Computed values

According to r²SCAN+U, GeVMoO6 [Pc, no. 7] has a mean Bader charge on germanium atoms of 2.56 e, a mean Bader charge on vanadium atoms of 2.23 e, a mean Bader charge on molybdenum atoms of 2.45 e and a mean Bader charge on oxygen atoms of -1.21 e. According to r2SCAN, NdIrGe [Pnma] (remark: metallic, and in good metals electrons carry most of the heat) has an electronic thermal conductivity LσT at 300 K (Wiedemann–Franz) of 13 W m-1 K-1, a Pugh ratio (K/G) of 3.06, a longitudinal wave speed c_L of 4.07 km s⁻¹, a S-wave velocity V_S of 1.94 km s⁻¹, an average speed of sound of 2.18 km s⁻¹, a Debye temperature (Θ_D) of 239 K and a minimal lattice thermal conductivity (k_min) of 0.60 W m-1 K-1. At the r²SCAN+rVV10 shifted to the HSE06 gap level, C4H8CuN2O4 [P21/c, no. 14] shows a RI (long-wavelength limit) of 1.66, a clamped-ion dielectric permittivity ε(∞) of 2.76, a n(589 nm) of 1.68, a double refraction at long wavelengths of 0.213, a birefringence at 589 nm of 0.230 and an Abbe's number of 50. At the r²SCAN+rVV10 shifted to the HSE06 gap level, Y3SeBr7 [P3m1, no. 156] shows a RI (long-wavelength limit) of 1.96, a clamped-ion dielectric permittivity ε(∞) of 3.83, a n(589 nm) of 2.02, a double refraction at long wavelengths of 0.061, a birefringence at 589 nm of 0.072 and an Abbe's number of 21. According to r2SCAN, BaTb2O4 [Pnma] has an electron effective mass m_e* along the b direction of 0.40 m_e, an electron mass parallel to the c-axis of 0.86 m_e and a m_e* along a of 1.1 m_e. According to r²SCAN+rVV10, CsSeS [P-1, no. 2] has a m_e* of 1.20 m_e. According to r²SCAN+rVV10, Co(NH3)6(SeCN)Cl2 [C2/m, no. 12] has a main component V_zz of the EFG tensor at C of -3.26 ×10²¹ V/m², a η of the EFG at C of 0.04, a main component V_zz of the EFG tensor at Se of 57.7 ×10²¹ V/m² and a η of the EFG at Se of 0.01. According to r²SCAN+U+rVV10, KSn2VF8 [P-1, no. 2] has an effective electron mass at 10° to the a direction of 15 m_e.